At the r²SCAN+rVV10 level, initially bare Au(111), after adsorbing 27.5 O per nm² (0.87 nm² cell) (remark: a rebuilt layer, which a real surface needn't reach; this method missed its lab check on level shifts) shows an electron work function of 6.76 eV and a Φ(modified) − Φ(unmodified) of 1.49 eV.